Simulation summary

When gaseous GeBrI (name: bromoiodogermylene) is calculated with ωB97M-V//ωB97X-D3(BJ), the iodine 5p content of the orbital vacated by vertical electron removal is 56 %, the bromine 4p content of the orbital vacated by vertical electron removal is 15 %, the germanium 4s content of the orbital vacated by vertical electron removal is 13 %, the germanium 4p content of the orbital vacated by vertical electron removal is 13 % and the rms radius of the hole orbital for vertical ionization is 2.2 angstrom.
When gaseous CF2I2 (name: difluorodiiodomethane) is calculated with ωB97M-V//ωB97X-D3(BJ), the iodine 5p content of the orbital vacated by vertical electron removal is 100 % and the rms radius of the hole orbital for vertical ionization is 2.3 angstrom.
We ran ωB97M-V//ωB97X-D3(BJ) on gaseous SiHF2I (name: difluoroiodosilane) and found that its iodine 5p content of the orbital vacated by vertical electron removal is 94 % and its rms radius of the hole orbital for vertical ionization is 1.5 angstrom.
We ran ωB97M-V//ωB97X-D3(BJ) on gaseous CF3I (name: trifluoroiodomethane) and found that its iodine 5p content of the orbital vacated by vertical electron removal is 96 % and its rms radius of the hole orbital for vertical ionization is 1.5 angstrom.
We ran ωB97M-V//ωB97X-D3(BJ) on gaseous GeHI3 (name: triiodogermane) and found that its iodine 5p content of the orbital vacated by vertical electron removal is 100 % and its rms radius of the hole orbital for vertical ionization is 2.4 angstrom.
We ran ωB97M-V//ωB97X-D3(BJ) on gaseous GeH2I2 (name: diiodogermane) and found that its iodine 5p content of the orbital vacated by vertical electron removal is 99 % and its rms radius of the hole orbital for vertical ionization is 2.5 angstrom.
We ran ωB97M-V//ωB97X-D3(BJ) on gaseous YI3 (name: yttrium triiodide) and found that its iodine 5p content of the orbital vacated by vertical electron removal is 100 % and its rms radius of the hole orbital for vertical ionization is 3.1 angstrom.
When gaseous Ru(allyl)I(CO)2 (name: (allyl)dicarbonyliodoruthenium) is calculated with ωB97M-V//ωB97X-D3(BJ), the iodine 5p content of the orbital vacated by vertical electron removal is 77 %, the ruthenium 4d content of the orbital vacated by vertical electron removal is 16 %, the carbon 2p content of the orbital vacated by vertical electron removal is 5 % and the rms radius of the hole orbital for vertical ionization is 1.9 angstrom.
When gaseous SiFBrI2 (name: bromofluorodiiodosilane) is calculated with ωB97M-V//ωB97X-D3(BJ), the iodine 5p content of the orbital vacated by vertical electron removal is 97 % and the rms radius of the hole orbital for vertical ionization is 2.5 angstrom.
When gaseous CI4 (name: tetraiodomethane) is calculated with ωB97M-V//ωB97X-D3(BJ), the iodine 5p content of the orbital vacated by vertical electron removal is 100 % and the rms radius of the hole orbital for vertical ionization is 2.5 angstrom.
When gaseous CFClI2 (name: chlorofluorodiiodomethane) is calculated with ωB97M-V//ωB97X-D3(BJ), the iodine 5p content of the orbital vacated by vertical electron removal is 99 % and the rms radius of the hole orbital for vertical ionization is 2.3 angstrom.
We ran ωB97M-V//ωB97X-D3(BJ) on gaseous ZnMeI (name: iodo(methyl)zinc) and found that its iodine 5p content of the orbital vacated by vertical electron removal is 98 % and its rms radius of the hole orbital for vertical ionization is 1.5 angstrom.
When gaseous BClI2 (name: chlorodiiodoborane) is calculated with ωB97M-V//ωB97X-D3(BJ), the iodine 5p content of the orbital vacated by vertical electron removal is 98 % and the rms radius of the hole orbital for vertical ionization is 2.4 angstrom.
When gaseous GeMe2I2 (name: diiododimethylgermane) is calculated with ωB97M-V//ωB97X-D3(BJ), the iodine 5p content of the orbital vacated by vertical electron removal is 99 % and the rms radius of the hole orbital for vertical ionization is 2.5 angstrom.
When gaseous SnMe3I (name: iodotrimethyltin) is calculated with ωB97M-V//ωB97X-D3(BJ), the iodine 5p content of the orbital vacated by vertical electron removal is 88 %, the carbon 2p content of the orbital vacated by vertical electron removal is 9 % and the rms radius of the hole orbital for vertical ionization is 1.9 angstrom.
When gaseous CH2I2 (name: diiodomethane) is calculated with ωB97M-V//ωB97X-D3(BJ), the iodine 5p content of the orbital vacated by vertical electron removal is 99 % and the rms radius of the hole orbital for vertical ionization is 2.3 angstrom.